According to r²SCAN+rVV10, trigonal CsK3Na2Bi2 [P3m1] has an electron effective mass m* of 0.12 m_0.
According to r²SCAN, tetragonal Ti2Ge [I4/mmm] has a volume per atom of 16.3 Å³ per atom.
According to r²SCAN, La2AuSi2 [C2/m] has a volume per atom of 24.4 Å³ per atom.
At the HSE06 level, trigonal Ba3HfZr2O9 [P-3m1] shows a calculated smallest valence-to-conduction band separation at the same k-point of 5.07 eV, a calculated E_g^SOC of 4.79 eV and a calculated minimum vertical band gap in the presence of SOC of 4.97 eV.
According to r²SCAN+rVV10, monoclinic Rb2SrZn2S4 [C2/m] has an average Bader volume of Rb of 28.2 Å³, an average Bader volume of Sr of 18.1 Å³, an average Bader volume of Zn of 13.4 Å³ and an average Bader volume of S of 32.7 Å³.
According to r²SCAN, tetragonal CaFeSi [P4/nmm] has a volume per atom of 19.2 Å³ per atom.
At the r²SCAN level, Ca2NiO3Br [P4/nmm] shows a Curie point T_c of 212 K, a MFA critical temperature T_c of 323 K, a Curie–Weiss temperature of 323 K and an energy width of the spin-wave spectrum of 249 meV.
According to r²SCAN, tetragonal Fe3Co5 [I4mm] has a bulk resistivity times mean free path along the axis where the product is largest of 8.97 ×10⁻¹⁶ Ω m² and a degree of spin polarization of the current of 74 %.